First-principles data

KLi6IrO6 (R-3m), neutral O vacancy, 28-atom cell, from the pure elements / DFT-LDA / formation enthalpy 4.9 eV
Sr2MgBi2 (Cmc21), (110) surface, 9.4 Å film / optPBE-vdW / ionization energy 3.4 eV
Ir2Ni, (001) film, about 12 Å thick ({110} on the underlying cubic axes), with Rh for the outermost Ir / r2SCAN meta-GGA / electronic density of states near the Fermi level (within about 0.2 eV) 1.351 states/eV per atom
Sc5SiS5 (C2/m, No. 12), V_Sc[0] (site 3 of 3), 44-atom cell / HSE06 hybrid DFT / electronic density of states near the Fermi level (within about 0.4 eV) 0.105 states/eV per atom
ZrNb2CN2 (P-3m1), (10-10) surface, 5.5 Å film / optB88-vdW / WF 4.4 eV
ordered Hf0.5Ti0.5Si0.5Ge0.5 (P21/m, No. 11) / r2SCAN meta-GGA / cell volume per atom 16 A^3/atom
L12 AuCu3 (Pm-3m, No. 221) / r2SCAN+SOC / calculated E_g 0.0 eV; vs expt.: band gap = 0 eV (a metal, no gap)
Ag2SbTe2Se (Cmc21, No. 36) / DFT (PBEsol) (remark: without LO-TO splitting) / highest phonon wavenumber at q = 0 (without LO–TO splitting) 209 cm-1
BaMg2LaCo (P4/mmm, No. 123) / v2-sregTM / electronic density of states near the Fermi level (within about 0.4 eV) 0.747 states/eV per atom
Nb4W3 (R-3m, No. 166), (0001) surface, 6.5 Å film / r2SCAN meta-GGA / electronic density of states near the Fermi level (within about 0.2 eV) 1.446 states/eV per atom
Sr3Sn2O7 (Cmcm, No. 63), As_O (site 1 of 4), 1 in 28 / DFT (PBEsol) / substitution energy 6.9 eV
Sn (P43212, No. 96) / HSE06 hybrid DFT (remark: doubtful: two programs disagree under PBEsol) / avg. NN distance r_NN 2.865 Å / unit cell dimension a 6.803 Å / c lattice constant 7.957 Å / mean interatomic distance between tin and its 4 nearest neighbouring atoms 2.875 Å
BaAg2Al2 (P4/nmm, No. 129), O_i[0], 30-atom cell, from the pure elements / OFR2 (remark: doubtful: it includes the strain energy of another functional's geometry) / formation enthalpy -4.1 eV
Pd2Si (P31m, No. 157), Pt_Pd (4-fold site), 1 in 18 / PET-OMat-S (machine-learned potential) / substitution energy -0.1 eV
GeGaSbSe (P3m1, No. 156) / PET-OMAD-S+D3(BJ) (machine-learned potential) (remark: doubtful: it relaxed to a cell whose proportions differ from the given one's by over 8%; without LO-TO splitting) / highest phonon wavenumber at q = 0 (without LO–TO splitting) 297 cm-1
LiO (P-6m2, No. 187), (11-20) surface, 6.2 Å film / r2SCAN+D4 / conduction band minimum below the vacuum level 1.8 eV